[r2SCAN+U] BiCoO(AsO4) [P-1]: EFG V_zz (Bi) = -77.2 ×10²¹ V/m², Bi quadrupolar asymmetry parameter η_Q = 0.36, modulus of the bismuth nuclear quadrupole coupling e²Qq/h = 787 MHz, highest zero-field quadrupole resonance frequency of the Bi nuclei = 130 MHz, EFG V_zz (Co) = -8.38 ×10²¹ V/m², Co quadrupolar asymmetry parameter η_Q = 0.85
[r2SCAN meta-GGA] RaPtTeO6 [P312]: EFG V_zz (Ra) = -44.3 ×10²¹ V/m², Ra quadrupolar asymmetry parameter η_Q = 0.00, EFG V_zz (Te) = 6.83 ×10²¹ V/m², Te quadrupolar asymmetry parameter η_Q = 0.00, EFG V_zz (O) = -12.8 ×10²¹ V/m², O quadrupolar asymmetry parameter η_Q = 0.71